Compound; Space group; Case; Theory; Result
Rb3ReH6; Fm-3m; -; PBEsol; magnetic moment per atom 0.20 μ_B/atom
Cr2Mn; C2/m; -1.5% (010) biaxial strain; PBEsol; cell volume per atom 10.7 Å^3/atom
W2Mo2CrC5; Pm; Amm2 ordering, 0% unlike pairs; PBEsol; "DOS within ~0.4 eV of E_F 0.230 states/eV per atom; E_rel (reference: Amm2 ordering, 25% unlike pairs) 0.805 meV atom⁻¹"
TiCo4Al3; P4/mmm; -1.2% (110) biaxial strain; r²SCAN; "length of lattice vector a 5.639 Å; unit-cell edge length c 2.887 Å; volumetric mass density 6.596 g/cc; mean nearest-neighbour distance 2.445 Å; minimum first-shell distance around Co 2.445 Å; maximum distance from Co to its first-shell neighbors 2.480 Å"
WNbPt2; Cmmm; lattice parameters set to WMoPt2 values; PBEsol; bulk modulus B 332 GPa
Cu8Ge; I4/mmm; -1% (001) biaxial strain; PBEsol; "DOS within ~0.2 eV of E_F 0.280 states/eV per atom; total energy per atom referenced to zero strain 1.273 meV atom⁻¹; average in-plane normal stress (+ tensile, − compressive) -1.714 GPa"
Mn2CrS6; C2/m; -; rev-vdW-DF2; magnetic moment per atom 0.89 μ_B/atom
Mg3SnPb2As3Sb3; Cm; -; PET-MAD-S 1.6 (machine-learned potential); cell volume per atom 31.9 Å^3/atom
Hf2ZrSiO8; P-42m; -; LDA; electron effective mass 2.09 m_0
Ti3Ni4Ge4; Immm; -1% (001) biaxial strain; r²SCAN; "DOS within ~0.4 eV of E_F 0.545 states/eV per atom; total energy per atom referenced to zero strain 3.100 meV atom⁻¹; average in-plane normal stress (+ tensile, − compressive) -3.360 GPa"
La2AsBi; P4/mmm; lattice parameters set to Y2AsBi values; MACE-MPA-0 (machine-learned potential); bulk modulus B 99 GPa
Hg3Cd2Se5; R-3m; -; r²SCAN; cell volume per atom 23.6 Å^3/atom